First-principles data

When rock-salt silver bromide (under 3 GPa) is calculated with r2SCAN, the melting point is 728.6 K. Experiment gives AgBr (face centered cubic, Fm-3m) at ambient pressure a melting point of 432 °C.